DFT results

At the DFT-LDA level, Sn substituting for Bi in InCo3BiS2 in R-3m (1 in 4) shows a density of states within about 0.4 eV of the Fermi level of 0.579 states/eV per atom, a spin polarisation near the Fermi level of 1.83 %, a net spin moment of the cell of 1.996 μB and a largest spin moment on one atom of 0.190 μB. According to GGA-PBEsol, a neutral N vacancy (V_N) (next to 6 W) in TaW2Mo2N5 (tantalum tungsten molybdenum nitride) in P-6m2, #187 (40-atom supercell) has a density of states within about 0.4 eV of the Fermi level of 0.441 states/eV per atom. At the PW91 level, IrCo2Al intermetallic in Immm, #71 shows a computed band gap of 0.00 eV. At the GGA-PBEsol level, the (10-10) surface of α-Ta2C in P-3m1 (10.8 Å film) shows a density of states within about 0.2 eV of the Fermi level of 0.652 states/eV per atom. According to GGA-PBEsol, TaVC2 (tantalum vanadium carbide) in Pmm2, #25 has a net magnetic moment of 0.00 μB/atom. At the GGA-PBEsol level, B2 CoFe in Pm-3m, #221 shows a largest spin moment on one atom of 2.703 μB. In the lab, CoFe (Pm-3m) shows an ordered moment of 2.8 μB (for Fe, ordered alloy, approximate, neutron diffraction and magnetization). At the GGA-PBEsol level, In substituting for Sn (site 2 of 3) in Sn3GeO8 in P2 (1 in 6) shows a lattice constant a of 4.632 Å, a lattice constant b of 5.701 Å, a lattice constant c of 5.189 Å, a mean distance from the doped site to its 6 nearest neighbours of 2.132 Å and a change in volume per atom of 1.447 %. At the GGA-PBE level, RhIrO4 (rhodium iridium oxide) in Cmmm, #65 shows a lowest optical phonon at the zone centre (negative if imaginary) of 157.7 cm⁻¹.